{"compound": "Li2InHg", "space_group": "#225", "system": "at 2 GPa", "method": "PET-OMat-S (machine-learned potential)", "K0 [GPa]": 43}